Relaxed structures from a DFT study of an extra N atom in amorphous Ti35Al15N50

They can include metastable forms, forms that only their symmetry keeps from distorting, and reference structures, such as a clean host or a free molecule. Many lattices were held, and may come from another functional. Learned potentials proposed many of the starting structures, and made any amorphous part.

A cell of the glass with one added N atom (18 Al, 61 N and 42 Ti atoms), relaxed in r2SCAN:
121
Lattice="10.8072 0.0812 0.0306 0.0777 10.971 -0.2084 0.0383 -0.2111 11.323" pbc="T T T"
Ti 5.691 5.048 -0.025
Al 3.441 6.988 0.025
Ti 9.891 4.185 0.068
N 7.852 4.779 0.269
N 0.684 0.78 0.389
Ti 9.42 1.413 0.747
N 5.378 7.114 0.773
N 7.321 1.891 0.887
Ti 5.413 2.32 0.932
N 3.167 9.689 0.93
Al 2.478 4.643 1.02
Ti 9.172 9.543 1.071
N 10.353 6.096 1.22
N 0.263 8.886 1.151
Al 1.491 10.419 1.329
Ti 8.496 6.475 1.388
Ti 4.626 10.668 1.495
N 5.471 4.251 1.83
N 9.734 3.064 1.857
Ti 7.625 3.66 1.948
N 2.889 6.358 1.912
Ti 6.239 8.436 1.954
Ti 1.172 7.242 2.24
N 9.202 0.208 2.369
N 4.322 1.508 2.425
N 8.193 8.336 2.384
Ti 4.771 6.043 2.484
N 2.491 3.654 2.578
Ti 10.196 4.666 2.918
Al 2.544 1.904 3.013
N 5.958 10.158 2.987
N 1.453 0.416 3.3
N 8.454 5.448 3.307
Ti 4.661 3.417 3.412
Ti 7.972 10.234 3.369
N 0.704 5.872 3.468
Ti 9.461 1.903 3.608
N 5.745 7.365 3.704
Al 2.374 5.019 3.892
Ti 7.759 7.259 4.044
N 1.302 8.309 4.034
Ti 0.374 10.204 4.111
Ti 5.106 0.756 4.242
N 4.25 5.155 4.234
N 10.257 3.486 4.532
N 3.485 2.214 4.698
Al 6.975 2.467 4.715
Ti 5.661 9.068 4.766
N 4 10.214 4.891
N 9.582 0.359 5.03
N 7.772 9.127 4.981
Al 0.636 6.803 5.066
Ti 8.439 4.62 5.203
Ti 2.542 0.607 5.334
Al 5.332 6.185 5.305
Ti 2.551 8.926 5.432
N 1.756 5.278 5.659
N 7.181 6.115 5.801
Al 0.395 4.01 5.989
N 1.155 10.309 5.957
N 6.067 1.264 6.073
Ti 7.956 0.019 6.153
N 10.221 7.633 6.287
Ti 4.388 2.576 6.436
Ti 7.89 8.045 6.682
Ti 4.844 10.844 6.684
Ti 10.605 1.069 6.8
N 9.679 4.862 6.797
N 5.854 8.885 6.868
N 4.633 6.241 7.02
N 3.136 1.103 7.135
Al 2.911 5.417 7.138
N 8.819 1.669 7.344
N 0.613 2.706 7.303
N 2.696 8.462 7.291
Ti 10.49 9.258 7.356
Ti 6.981 2.21 7.69
Ti 6.613 5.509 7.72
N 8.536 9.77 7.699
N 3.513 3.768 7.781
Al 4.431 7.927 7.808
Ti 10.269 6.327 7.894
Ti 2.258 10.425 7.883
Al 2.244 2.413 8.066
N 1.556 5.942 8.311
N 8.25 6.882 8.278
Ti 9.57 3.429 8.378
Ti 6.596 9.993 8.358
N 0.167 0.058 8.515
N 7.63 3.922 8.596
N 4.442 10.402 8.618
Ti 8.97 0.595 9.091
Ti 1.864 7.812 9.09
N 10.673 8.243 9.15
N 6.939 0.955 9.374
Ti 8.683 8.571 9.485
Ti 4.862 1.149 9.628
Al 3.879 3.678 9.626
N 10.135 5.142 9.63
N 6.194 5.923 9.593
N 2.034 9.717 9.717
N 2.879 2.025 9.783
N 4.062 7.855 9.769
Ti 8.192 5.715 9.912
Al 1.255 5.179 9.965
N 6.758 9.069 10.012
Al 0.368 10.336 10.083
N 9.559 2.342 10.179
Al 3.751 9.674 10.34
Ti 7.503 2.773 10.389
N 5.45 3.037 10.41
Al 5.805 7.546 10.353
N 9.244 10.382 10.627
Al 1.478 2.014 10.927
N 3.654 4.937 10.914
N 1.672 6.798 10.873
Ti 7.035 -0.069 11.134
N 8.598 7.376 11.082
Ti 10.652 7.359 11.123
N 1.174 3.783 11.217
N 5.01 0.224 11.313

A cell of the glass after its guest was taken out (18 Al, 60 N and 42 Ti atoms), relaxed in r2SCAN:
120
Lattice="10.8072 0.0812 0.0306 0.0777 10.971 -0.2084 0.0383 -0.2111 11.323" pbc="T T T"
N 1.119 4.015 -0.021
Ti 9.891 4.238 0.034
Ti 5.693 5.071 -0.033
Al 3.399 7.057 0.073
N 7.796 4.779 0.225
N 0.735 0.829 0.44
Ti 9.399 1.452 0.76
N 5.372 7.081 0.754
N 7.321 1.921 0.861
Ti 5.407 2.337 0.932
N 3.192 9.694 0.926
Al 2.495 4.636 1.08
N 10.259 6.105 1.208
Ti 9.457 9.521 1.151
Ti 8.396 6.515 1.371
Al 1.587 10.522 1.417
Ti 4.633 10.699 1.492
N 9.697 3.091 1.845
N 5.425 4.262 1.816
N 0.374 9.136 1.835
Ti 7.602 3.693 1.918
N 2.888 6.366 1.905
Ti 6.184 8.423 1.955
Ti 1.098 7.237 2.124
N 8.158 8.376 2.206
N 9.077 0.283 2.323
N 4.32 1.529 2.425
Ti 4.752 6.055 2.482
N 2.51 3.676 2.631
Ti 10.153 4.717 2.87
N 5.944 10.172 2.966
Al 2.572 1.942 3.057
N 8.384 5.46 3.231
Ti 7.935 10.227 3.307
N 1.508 0.469 3.364
Ti 4.671 3.444 3.44
N 0.681 5.897 3.441
Ti 9.449 1.9 3.645
N 5.713 7.391 3.691
Al 2.357 5.068 3.901
Ti 7.744 7.282 4.005
Ti 0.412 10.104 3.953
N 1.412 8.233 4.119
Ti 5.114 0.77 4.246
N 4.234 5.178 4.239
N 10.228 3.508 4.495
N 3.525 2.221 4.723
Al 6.991 2.46 4.704
Ti 5.672 9.081 4.772
N 7.779 9.129 4.944
N 4.02 10.23 4.93
N 9.666 0.304 4.988
Al 0.621 6.788 5.071
Ti 8.437 4.623 5.172
Al 5.304 6.248 5.275
Ti 2.568 0.617 5.354
Ti 2.566 8.921 5.448
N 1.722 5.277 5.674
N 7.159 6.132 5.755
N 1.192 10.321 5.913
Al 0.375 3.993 5.961
Ti 7.986 0.001 6.13
N 6.104 1.246 6.059
N 10.145 7.6 6.245
Ti 4.444 2.577 6.442
Ti 7.94 8.021 6.67
Ti 4.909 10.839 6.708
Ti 10.63 1.032 6.789
N 9.661 4.824 6.774
N 5.851 8.888 6.885
N 4.599 6.284 6.984
Al 2.911 5.415 7.125
N 3.19 1.093 7.155
N 0.648 2.668 7.24
N 8.85 1.632 7.334
N 2.626 8.486 7.329
Ti 10.51 9.191 7.359
Ti 6.535 5.511 7.643
Ti 7.003 2.168 7.696
N 3.547 3.769 7.746
N 8.567 9.729 7.707
Al 4.386 7.947 7.827
Ti 10.203 6.311 7.91
Ti 2.287 10.421 7.918
Al 2.267 2.419 8.043
N 8.188 6.844 8.269
Ti 9.583 3.425 8.373
N 1.672 5.937 8.4
Ti 6.627 9.938 8.398
N 0.187 0.034 8.498
N 7.612 3.9 8.578
N 4.441 10.377 8.64
Ti 8.982 0.539 9.076
Ti 1.805 7.794 9.138
N 10.63 8.118 9.064
N 6.952 0.929 9.387
N 6.083 5.882 9.527
Ti 8.688 8.555 9.508
Ti 4.872 1.146 9.621
Al 3.922 3.701 9.582
N 10.161 5.181 9.652
N 2.017 9.725 9.736
N 2.874 2.069 9.775
Ti 8.075 5.515 9.761
N 4.035 7.863 9.796
Al 1.599 5.181 10.083
Al 0.413 10.457 10.11
N 9.551 2.328 10.18
N 6.818 9.008 10.152
Al 5.784 7.505 10.329
Ti 7.492 2.762 10.377
N 5.433 3.047 10.425
Al 3.744 9.672 10.352
N 9.353 10.324 10.665
N 3.494 4.983 10.829
Ti 10.442 6.896 10.78
Al 1.51 2.063 10.965
N 1.552 6.921 11.014
Ti 7.06 -0.051 11.143
N 5.036 0.233 11.315

A cell of the glass after its guest was taken out (18 Al, 60 N and 42 Ti atoms), relaxed in r2SCAN:
120
Lattice="10.8072 0.0812 0.0306 0.0777 10.971 -0.2084 0.0383 -0.2111 11.323" pbc="T T T"
N 5.016 0.417 0.032
Ti 9.824 4.043 -0.002
Ti 5.733 5.044 -0.009
N 1.04 4.128 0.053
Al 3.451 6.961 0.06
N 7.862 4.766 0.272
N 0.76 0.924 0.476
Ti 9.367 1.356 0.8
N 5.351 7.117 0.774
N 7.313 1.872 0.904
Ti 5.424 2.307 0.956
N 3.161 9.703 0.972
Al 2.482 4.721 1.07
Ti 9.226 9.444 1.147
Ti 8.526 6.461 1.422
N 0.38 9.049 1.435
Al 1.545 10.562 1.409
Ti 4.653 10.66 1.517
N 9.721 2.99 1.858
N 5.512 4.217 1.854
Ti 7.66 3.644 1.959
N 2.983 6.358 2.017
Ti 6.288 8.364 1.969
Ti 1.391 7.503 2.302
N 9.18 0.195 2.394
N 4.314 1.501 2.443
N 8.289 8.29 2.446
Ti 4.877 6.014 2.51
N 2.46 3.68 2.594
Ti 10.245 4.526 2.934
N 5.97 10.126 2.995
Al 2.559 1.948 3.069
N 0.579 6.019 3.17
N 8.497 5.402 3.28
N 1.485 0.471 3.367
Ti 7.97 10.181 3.369
Ti 4.693 3.409 3.455
Ti 9.425 1.821 3.616
N 5.772 7.343 3.734
Al 2.413 5.151 3.778
Ti 7.791 7.226 4.061
N 1.431 8.287 4.083
Ti 0.403 10.179 4.098
Ti 5.092 0.732 4.27
N 4.274 5.136 4.256
N 10.255 3.437 4.52
N 3.503 2.203 4.733
Al 6.97 2.423 4.743
Ti 5.67 9.04 4.779
Al 0.55 6.802 4.925
N 4.013 10.219 4.928
N 9.6 0.269 5.039
N 7.723 9.094 5.003
Ti 8.431 4.578 5.172
Al 5.357 6.155 5.334
Ti 2.524 0.603 5.36
N 1.697 5.343 5.545
Ti 2.619 8.915 5.485
N 7.199 6.077 5.818
Al 0.399 4.001 5.95
N 1.172 10.252 5.976
N 6.048 1.2 6.08
Ti 7.945 -0.037 6.18
N 10.122 7.598 6.153
Ti 4.385 2.538 6.468
Ti 7.918 7.998 6.691
Ti 10.603 1.046 6.766
N 9.654 4.807 6.751
Ti 4.829 10.803 6.752
N 5.841 8.866 6.913
N 4.649 6.172 7.043
Al 2.892 5.381 7.085
N 3.122 1.066 7.186
N 0.622 2.682 7.243
N 8.808 1.612 7.324
N 2.757 8.377 7.305
Ti 10.486 9.23 7.253
Ti 6.954 2.103 7.705
N 8.528 9.729 7.699
N 3.496 3.74 7.767
Ti 6.676 5.47 7.776
Al 4.482 7.853 7.811
Ti 10.252 6.289 7.86
Ti 2.236 10.373 7.874
Al 2.215 2.396 8.094
Ti 9.525 3.409 8.316
N 8.285 6.844 8.296
N 1.565 5.833 8.351
Ti 6.604 9.928 8.417
N 0.18 0.075 8.48
N 7.586 3.841 8.565
N 4.322 10.374 8.709
Ti 1.959 7.696 8.93
N 10.712 8.127 8.876
Ti 8.952 0.519 9.071
N 6.928 0.894 9.409
Ti 8.775 8.539 9.444
N 10.101 4.987 9.542
Al 3.864 3.702 9.634
N 6.272 5.93 9.625
Ti 4.866 1.125 9.675
N 2.825 2.1 9.838
N 4.029 7.809 9.783
N 1.811 9.506 9.867
Ti 8.32 5.772 9.995
Al 1.102 5.242 10.05
N 6.873 8.981 10.103
Al 0.46 10.7 10.081
N 9.517 2.272 10.172
Ti 7.475 2.719 10.378
N 5.433 3.027 10.421
Al 5.79 7.534 10.366
Al 3.612 9.61 10.376
N 9.43 10.278 10.638
Ti 0.253 8.049 10.877
N 3.654 4.934 10.955
N 1.59 6.779 11.04
Al 1.543 2.18 11.091
Ti 7.063 -0.118 11.17
N 9.154 7.341 11.169

A cell of the glass with one added N atom (18 Al, 61 N and 42 Ti atoms), relaxed in r2SCAN:
121
Lattice="10.8072 0.0812 0.0306 0.0777 10.971 -0.2084 0.0383 -0.2111 11.323" pbc="T T T"
N 9.212 7.618 -0.077
N 5.014 0.467 0.038
Ti 9.838 4.006 0.03
N 1.037 4.138 -0.003
Ti 5.81 5.038 -0.032
Al 3.482 6.933 -0.046
N 7.927 4.756 0.287
N 0.805 0.983 0.476
N 5.299 7.103 0.73
Ti 9.344 1.355 0.798
N 7.319 1.891 0.934
Ti 5.437 2.339 0.952
N 3.185 9.726 0.953
Al 2.358 4.769 1.123
Ti 9.269 9.485 1.154
N 0.425 9.16 1.44
Al 1.6 10.647 1.408
Ti 4.636 10.712 1.515
Ti 9.123 6.568 1.743
N 9.73 2.972 1.898
N 5.587 4.232 1.875
Ti 6.305 8.401 1.858
Ti 7.689 3.685 1.97
N 2.882 6.264 2.213
Ti 1.351 7.582 2.249
N 9.132 0.188 2.425
N 8.267 8.263 2.417
N 4.312 1.62 2.454
Ti 4.84 5.996 2.52
N 1.89 3.755 2.683
N 10.834 6.409 2.873
Ti 10.488 4.332 2.965
N 5.918 10.068 2.985
Al 2.547 2.089 3.118
N 8.438 5.33 3.274
N 1.53 0.52 3.376
Ti 7.9 10.15 3.356
N 5.808 7.366 3.525
Ti 5.014 3.308 3.574
Ti 9.346 1.75 3.671
Al 2.541 5.086 3.847
Ti 7.702 7.154 4.048
N 1.382 8.266 4.066
Ti 0.459 10.191 4.066
N 4.34 5.046 4.21
Ti 5.065 0.631 4.282
N 10.112 3.405 4.611
N 3.54 2.242 4.745
Al 6.984 2.203 4.8
Al 0.363 6.835 4.764
Ti 5.623 8.903 4.776
N 3.985 10.111 4.94
Ti 8.285 4.453 5.024
N 7.697 9.063 4.973
N 9.659 0.251 5.05
Ti 2.561 0.588 5.343
N 1.478 5.36 5.398
Ti 2.567 8.864 5.514
Al 5.441 5.473 5.646
N 7.214 6.195 5.828
N 6.23 3.678 5.945
Al 0.2 4.048 6.001
N 1.17 10.259 5.97
Ti 8.11 10.909 5.962
N 6.027 0.986 6.098
N 10.078 7.59 6.158
Ti 4.486 2.564 6.428
N 4.277 6.365 6.702
Ti 7.88 8.043 6.684
Ti 10.641 1.072 6.764
N 9.397 4.815 6.833
Ti 4.773 10.738 6.775
N 5.835 8.867 6.916
Al 2.731 5.408 6.983
N 3.087 1.065 7.174
Ti 10.485 9.273 7.23
N 8.826 1.585 7.318
N 0.586 2.765 7.289
N 2.739 8.532 7.37
Ti 6.96 2.068 7.656
N 3.497 3.806 7.694
Ti 7.451 5.359 7.671
Al 4.446 7.824 7.732
N 8.533 9.745 7.704
Ti 10.252 6.381 7.853
Ti 2.218 10.426 7.912
Al 2.236 2.453 8.037
N 1.494 5.865 8.316
Ti 9.555 3.361 8.422
N 8.376 6.933 8.377
Ti 6.603 9.933 8.44
N 0.188 0.098 8.488
N 7.621 3.66 8.628
N 4.324 10.41 8.739
Ti 1.95 7.732 8.93
N 10.738 8.17 8.857
Ti 8.962 0.501 9.071
N 6.923 0.876 9.39
Ti 8.816 8.595 9.452
Al 3.882 3.752 9.601
N 10.071 4.995 9.599
N 6.44 5.872 9.633
Ti 4.866 1.168 9.68
N 4.051 7.783 9.715
N 2.854 2.138 9.78
N 1.825 9.541 9.877
Al 1.065 5.279 10.041
N 6.869 8.976 10.119
Al 0.484 10.761 10.097
N 9.547 2.231 10.211
Ti 8.423 5.901 10.205
Al 5.822 7.471 10.28
Ti 7.481 2.629 10.358
N 5.453 3.059 10.406
Al 3.645 9.604 10.366
N 9.489 10.275 10.657
Ti 0.311 8.156 10.863
Al 1.585 2.211 11.041
N 3.647 4.893 11.022
N 1.615 6.8 11.071
Ti 7.044 -0.113 11.189

A cell of the glass after its guest was taken out (18 Al, 60 N and 42 Ti atoms), relaxed in r2SCAN:
120
Lattice="10.8072 0.0812 0.0306 0.0777 10.971 -0.2084 0.0383 -0.2111 11.323" pbc="T T T"
N 9.223 7.636 -0.084
N 5.012 0.47 0.041
Ti 9.828 4.012 0
N 1.023 4.14 -0.029
Ti 5.816 5.059 0.003
N 7.931 4.788 0.294
N 0.811 0.988 0.482
N 5.251 7.073 0.718
Ti 9.335 1.343 0.812
N 7.319 1.892 0.926
N 3.182 9.71 0.929
Ti 5.435 2.342 0.988
Al 2.314 4.794 1.122
Ti 9.259 9.44 1.138
N 0.413 9.158 1.449
Al 1.598 10.626 1.399
Ti 4.611 10.706 1.511
Ti 9.029 6.524 1.719
N 9.711 2.978 1.881
Ti 7.699 3.685 1.935
N 5.587 4.246 1.928
Ti 6.197 8.333 1.954
N 2.826 6.23 2.306
Ti 1.305 7.562 2.264
N 4.266 1.616 2.442
N 8.169 8.24 2.369
N 9.128 0.164 2.452
Ti 4.763 6 2.457
N 1.816 3.725 2.648
Ti 10.511 4.323 2.943
N 10.767 6.414 2.872
N 5.803 10.026 3.006
Al 2.497 2.068 3.077
N 8.371 5.331 3.269
Ti 7.793 10.138 3.272
N 1.525 0.494 3.366
Ti 4.894 3.383 3.617
Ti 9.308 1.752 3.677
N 5.727 7.208 3.711
Al 2.586 4.991 3.853
Ti 7.717 7.2 4.075
N 1.362 8.272 4.069
Ti 0.433 10.207 4.053
Ti 5.004 0.652 4.268
N 10.088 3.425 4.589
N 3.472 2.302 4.718
Al 6.948 2.251 4.724
Al 0.362 6.822 4.756
Ti 5.601 8.924 4.81
N 7.715 9.114 4.942
Ti 8.272 4.484 5.009
N 3.971 10.139 4.973
N 9.718 0.349 5.097
N 5.936 3.873 5.323
Al 5.44 5.758 5.294
Ti 2.545 0.616 5.35
N 1.477 5.331 5.373
Ti 2.567 8.867 5.509
N 7.238 6.204 5.862
N 6.007 1.153 6.044
Al 0.187 4.046 5.984
N 1.173 10.266 5.955
Ti 8.051 -0.031 6.105
N 10.074 7.594 6.147
Ti 4.44 2.665 6.383
N 4.191 6.46 6.439
Ti 7.92 8.065 6.663
Ti 10.664 1.095 6.795
N 9.394 4.829 6.814
Ti 4.795 10.844 6.769
Al 2.725 5.435 6.929
N 5.827 8.888 6.907
N 3.074 1.117 7.161
Ti 10.507 9.277 7.226
N 8.852 1.574 7.341
N 0.588 2.792 7.288
N 2.704 8.546 7.368
Al 4.425 7.823 7.647
Ti 6.963 1.943 7.704
N 3.516 3.87 7.713
Ti 7.429 5.42 7.69
N 8.561 9.763 7.684
Ti 10.251 6.381 7.852
Ti 2.255 10.451 7.925
Al 2.241 2.502 8.04
N 1.508 5.874 8.299
Ti 9.494 3.383 8.379
N 8.377 6.958 8.377
Ti 6.63 9.948 8.399
N 0.211 0.099 8.499
N 7.536 3.63 8.531
N 4.29 10.443 8.727
N 10.74 8.175 8.848
Ti 1.944 7.736 8.927
Ti 8.985 0.506 9.083
N 6.941 0.858 9.439
Ti 8.821 8.61 9.45
Al 3.893 3.759 9.624
N 10.061 5.004 9.57
N 6.446 5.884 9.628
Ti 4.863 1.167 9.691
N 4.069 7.774 9.659
N 2.859 2.153 9.776
N 1.83 9.537 9.883
Al 1.056 5.281 10.02
N 6.871 8.993 10.095
Al 0.496 10.763 10.105
N 9.525 2.235 10.198
Ti 8.434 5.933 10.206
Al 5.833 7.485 10.276
Al 3.652 9.602 10.346
Ti 7.468 2.644 10.354
N 5.454 3.06 10.445
N 9.495 10.276 10.662
Ti 0.321 8.167 10.861
Al 1.591 2.216 11.042
N 3.639 4.883 11.053
N 1.623 6.784 11.078
Ti 7.029 -0.129 11.195
Al 3.522 6.713 11.187

A cell of the glass after its guest was taken out (18 Al, 60 N and 42 Ti atoms), relaxed in r2SCAN:
120
Lattice="10.8072 0.0812 0.0306 0.0777 10.971 -0.2084 0.0383 -0.2111 11.323" pbc="T T T"
N 9.178 7.617 -0.076
Ti 9.811 4.023 0.03
N 1.011 4.158 0.021
Al 3.439 6.955 0.002
N 5.055 0.534 0.054
Ti 5.817 5.088 0.117
N 7.922 4.79 0.325
N 0.79 0.988 0.425
Ti 9.343 1.362 0.784
N 5.253 7.149 0.805
N 7.332 1.925 0.934
N 3.166 9.784 0.903
Ti 5.461 2.352 0.998
Al 2.318 4.788 1.164
Ti 9.254 9.473 1.16
N 0.411 9.167 1.41
Al 1.574 10.664 1.384
Ti 4.631 10.738 1.491
Ti 9.068 6.551 1.756
N 9.728 2.975 1.901
Ti 6.313 8.406 1.914
Ti 7.71 3.734 2.031
N 5.598 4.253 1.969
Ti 1.284 7.57 2.242
N 2.846 6.293 2.258
N 9.132 0.19 2.41
N 4.284 1.617 2.462
N 8.272 8.259 2.453
Ti 4.813 6.031 2.58
N 1.879 3.773 2.71
N 10.802 6.38 2.884
Ti 10.501 4.314 2.987
N 5.929 10.084 2.967
Al 2.513 2.088 3.103
N 1.491 0.528 3.35
N 8.427 5.312 3.351
Ti 7.929 10.166 3.4
Ti 4.957 3.312 3.625
N 5.811 7.375 3.581
Ti 9.355 1.77 3.657
Al 2.527 5.112 3.867
N 1.313 8.28 4.048
Ti 0.393 10.198 4.04
Ti 7.713 7.155 4.109
Ti 5.041 0.622 4.269
N 4.309 5.092 4.285
N 10.195 3.337 4.607
N 3.494 2.244 4.731
Al 6.975 2.194 4.769
Al 0.331 6.836 4.782
Ti 5.623 8.942 4.765
N 3.936 10.1 4.899
N 9.589 0.226 5.04
N 7.655 9.068 5.012
Ti 8.293 4.479 5.149
Ti 2.511 0.588 5.318
N 1.527 5.403 5.429
Ti 2.501 8.88 5.477
Al 5.464 5.387 5.666
N 6.232 3.623 5.911
N 7.189 6.153 5.871
Al 0.294 4.021 5.981
N 1.133 10.248 5.952
N 10.007 7.599 6.132
Ti 7.96 -0.045 6.198
N 5.985 0.955 6.163
Ti 4.494 2.401 6.385
Ti 7.81 8.011 6.714
Ti 10.614 1.076 6.755
N 9.542 4.823 6.761
Ti 4.681 10.66 6.775
N 5.78 8.783 6.947
Al 2.779 5.27 7.053
N 3.05 1.068 7.175
N 4.557 5.942 7.17
Ti 10.423 9.247 7.222
N 8.8 1.635 7.306
N 0.58 2.749 7.307
N 2.787 8.39 7.289
Ti 6.942 2.192 7.618
N 8.484 9.745 7.707
Ti 10.154 6.313 7.841
Al 4.454 7.683 7.783
Ti 6.865 5.477 7.932
Ti 2.177 10.4 7.864
Al 2.273 2.534 7.986
Ti 9.544 3.399 8.374
N 1.56 5.787 8.352
N 8.279 6.875 8.381
Ti 6.545 9.939 8.445
N 0.142 0.086 8.456
N 7.594 3.808 8.613
N 10.688 8.125 8.838
N 4.281 10.444 8.765
Ti 1.916 7.697 8.882
Ti 8.917 0.542 9.052
N 6.885 0.928 9.351
Ti 8.769 8.61 9.452
N 10.053 5.02 9.58
Ti 4.873 1.208 9.661
N 2.828 2.241 9.745
N 6.325 5.941 9.742
N 4.007 7.783 9.747
Al 3.908 3.758 9.771
N 1.768 9.512 9.825
Al 1.04 5.28 10.055
N 6.835 9.005 10.128
Al 0.443 10.749 10.061
N 9.533 2.263 10.185
Ti 8.396 5.907 10.195
Al 3.565 9.595 10.332
Ti 7.468 2.678 10.362
Al 5.756 7.553 10.383
N 5.477 3.098 10.516
N 9.454 10.28 10.645
Ti 0.277 8.15 10.836
Al 1.528 2.237 10.99
N 3.65 4.917 11.134
N 1.582 6.8 11.083
Ti 7.057 -0.065 11.161

A cell of the glass with one added N atom (18 Al, 61 N and 42 Ti atoms), relaxed in r2SCAN:
121
Lattice="10.8903 0.0109 0.2212 0.0112 11.0029 0.2859 0.2182 0.2898 10.8402" pbc="T T T"
Ti 5.241 2.33 0.612
Ti 4.415 9.867 0.596
Ti 7.204 6.912 0.689
Ti 1.251 7.561 0.686
N 2.921 10.988 0.738
N 4.549 4.514 0.773
N 0.085 6.185 0.979
N 0.036 9.237 0.992
Ti 4.382 6.646 1.173
N 6.93 8.923 1.246
N 1.791 3.841 1.286
Ti 10.298 0.154 1.37
Ti 7.458 0.602 1.638
N 6.877 2.605 1.708
Ti 0.067 2.82 1.677
Ti 8.877 8.893 1.792
N 4.165 8.504 2.01
N 9.293 1.676 2.091
N 3.982 1.973 2.073
Ti 9.406 5.337 2.089
Al 2.597 0.711 2.164
Ti 6.411 4.607 2.2
Ti 3.532 3.892 2.381
Ti 1.258 5.412 2.506
N 5.986 6.638 2.543
Al 5.894 8.742 2.787
N 0.9 1.174 2.956
N 9.147 7.349 2.965
N 1.418 7.427 2.974
N 8.702 10.35 3.039
Ti 8.326 2.912 3.221
Al 2.888 8.478 3.348
Ti 5.598 2.164 3.381
N 10.616 4.177 3.387
N 6.005 10.925 3.408
Ti 9.803 0.606 3.835
N 5.128 4.082 3.765
Ti 7.465 6.729 3.817
N 2.883 10.3 3.804
N 2.631 4.881 3.928
N 8.084 4.862 3.893
Al 10.675 7.912 4.014
Ti 4.643 5.984 4.072
N 6.799 8.537 4.492
Al 7.403 10.258 4.472
Al 4.483 10.947 4.476
Ti 0.438 2.674 4.598
N 7.143 2.223 4.737
N 10.739 9.627 4.736
Al 1.309 10.733 4.735
N 4.192 1.698 4.799
Al 9.81 4.986 4.888
N 3.477 7.565 4.951
Ti 1.927 6.217 5.143
Ti 6.608 4.159 5.23
Ti 3.571 3.621 5.336
N 10.669 6.576 5.385
N 6.048 6.099 5.636
N 10.62 0.943 5.767
Ti 8.762 2.174 6.005
N 1.932 2.538 6.008
Ti 5.837 1.515 6.067
N 8.173 10.853 6.06
N 10.287 3.76 6.194
Al 6.623 7.835 6.177
Ti 3.493 9.032 6.322
Al 9.887 10.094 6.297
N 4.785 10.589 6.324
Ti 3.256 0.995 6.516
N 1.983 10.472 6.566
N 5.181 3.314 6.682
N 2.741 5.178 6.732
Ti 4.22 6.484 6.739
N 7.843 3.922 6.907
Ti 1.142 4.019 7.141
Al 9.993 6.975 7.054
Ti 0.802 1.143 7.189
N 8.066 7.166 7.239
N 5.244 8.265 7.33
Al 7.88 0.295 7.622
Ti 6.929 5.552 7.602
N 10.144 8.813 7.63
N 2.686 7.824 7.652
N 6.054 0.924 7.954
Ti 1.134 9.173 7.965
Al 5.587 9.989 8.023
Ti 4.023 4.027 8.139
Ti 9.419 4.031 8.171
Ti 6.803 2.8 8.342
N 10.687 5.732 8.337
N 2.837 1.325 8.451
N 10.983 2.79 8.543
N 5.027 5.674 8.476
Al 8.437 8.369 8.598
Ti 1.833 6.48 8.747
N 7.346 9.786 8.816
N 0.423 10.804 8.968
Ti 4.458 7.735 9.222
Ti 4.636 1.126 9.299
N 2.234 4.421 9.252
N 7.69 5.052 9.393
Ti 9.876 1.37 9.516
N 8.409 2.593 9.475
N 5.168 3.064 9.528
N 0.752 7.932 9.563
N 4.499 9.76 9.575
Ti 1.834 0.542 9.916
Al 0.795 3.478 9.959
Al 5.914 5.239 10.118
Ti 10.231 6.376 10.304
Ti 10.423 9.405 10.285
N 8.958 7.938 10.373
N 3.061 6.907 10.478
N 5.866 7.186 10.484
Al 7.333 10.355 10.59
N 0.641 1.774 10.778
Al 2.973 5.034 10.842
N 6.018 0.64 10.923
Ti 8.296 3.931 10.967
N 10.208 4.342 11.117
N 9.022 10.993 11.118
